Simulation summary

formula  symmetry  system  method  remark  result  measured
zinc-blende CuO  -  under uniaxial strain of -2.4% in the [110] direction  DFT-LDA  -  density of states within about 0.2 eV of the Fermi level 1.107 states/eV per atom; mean Fermi velocity 2.917 10⁵ m/s; energy relative to the unstrained cell 0.983 meV/atom; uniaxial stress, positive in tension -1.224 GPa  -
ordered Ba0.5Sr0.5Sc2InGa  #38  -  r2SCAN meta-GGA  without LO-TO splitting  highest zone-center phonon 214 cm⁻¹  -
zinc-blende ZnSe  F-43m  -1.5% uniaxial strain along [001]  GW (G₀W₀@HSE06)  -  theoretical smallest direct gap 2.885 eV  unstrained ZnSe (cubic, F-43m): band gap = 2.6 eV
TiRuCoGa  F-43m  at 4 GPa  r2SCAN meta-GGA  without LO-TO splitting  highest zone-center phonon 274 cm⁻¹  -
Au2In2BiSb  #160  -  DFT (PBEsol)  without LO-TO splitting  highest zone-center phonon 127 cm⁻¹  -
NaH  #160  -  DFT (PBEsol)  -  static dielectric constant 10.1  -
Ta3AlC2 MAX phase  -  under uniaxial strain of +1.5% in the [1-100] direction  r2SCAN meta-GGA  -  mean transverse strain -0.347 %  -
KMgCuS2  #13  -  SevenNet-0 (machine-learned potential)  -  formation energy -1.01 eV per atom  -